Computed values

Cl3H3NP (Pmn2_1) / r²SCAN+rVV10 / magnetic moment: 0.00 μB per atom
Nb5Ga4 (P63/mcm) / PBE / magnetic moment: 0.00 μB per atom
BaOSZn (Cmcm) / r²SCAN+rVV10 / magnetic moment: 0.00 μB per atom
O4TaTi (I-4m2) / r2SCAN (remark: the magnetic order is undecided) / magnetic moment: 0.13 μB per atom
Hf2IrTe2 (R-3m) / r²SCAN+rVV10 / magnetic moment: 0.00 μB per atom
Se3Y2 (Cmmm) / r²SCAN+rVV10 / magnetic moment: 0.00 μB per atom
CaMnSi2 (Cmcm) / r2SCAN / magnetic moment: 0.00 μB per atom
Ni7O8 (P21/m) / r²SCAN+U / magnetic moment: 0.00 μB per atom
Se4SiZn2 (I-42m) / r²SCANh / magnetic moment: 0.00 μB per atom
Rh2Ru3Si5 (P4/mmm) / r2SCAN / magnetic moment: 0.00 μB per atom
HgI3Rb (R-3) / r2SCAN / magnetic moment: 0.00 μB per atom
Cs2F6Zr (Fm-3m) / r²SCAN+rVV10 / magnetic moment: 0.00 μB per atom
BiCsHgTe3 (Cmcm) / r²SCAN+rVV10 / magnetic moment: 0.00 μB per atom
CuFeLaO5Sr (Pmm2) / r²SCAN+U / magnetic moment: 0.00 μB per atom
Mn10Ir16P3 (Cmmm) / r2SCAN (remark: the magnetic order is undecided) / magnetic moment: 0.00 μB per atom
TmNi2Sn (Fm-3m) / PBE (remark: 4f moments left out) / magnetic moment: 0.00 μB per atom
MnCuGe (P3m1) / r2SCAN / magnetic moment: 1.33 μB per atom
Al2ZnZr (P4/mmm) / r2SCAN / magnetic moment: 0.00 μB per atom
CaO13Pd4Ti2 (P-1) / r2SCAN / magnetic moment: 0.00 μB per atom
Rh4Pt4B (I4/mmm) / r2SCAN / magnetic moment: 0.57 μB per atom
Au2Mn2Rh (I4/mmm) / r2SCAN / magnetic moment: 0.00 μB per atom
Fe3HPt (Pm-3m) / r2SCAN / magnetic moment: 1.78 μB per atom
cubic perovskite Br3CaRb / r²SCAN+rVV10 / magnetic moment: 0.00 μB per atom
YAgGe (P-62m) / r2SCAN / magnetic moment: 0.00 μB per atom